Calculated properties

AsN3S20Cl4 (space group Pm) | r2SCAN+D4 | mass density: 1.92 g/cm³ | signed distance to the hull of all other phases (positive above): 140 meV per atom
cubic Cs2AgWCl6 (space group Fm-3m) | r2SCAN+rVV10 | mass density: 4.69 g/cm³ | signed distance to the hull of all other phases (positive above): 69 meV per atom | E_coh per atom: 3.63 eV/atom
hexagonal CsScCl3 (space group P6_3/mmc) | r2SCAN+rVV10 | mass density: 3.42 g/cm³ | signed distance to the hull of all other phases (positive above): 22 meV per atom | E_coh per atom: 4.14 eV/atom
NaBeBO3 (space group P21/c) | r2SCAN+rVV10 | mass density: 2.63 g/cm³ | signed distance to the hull of all other phases (positive above): 111 meV per atom | E_coh per atom: 5.86 eV/atom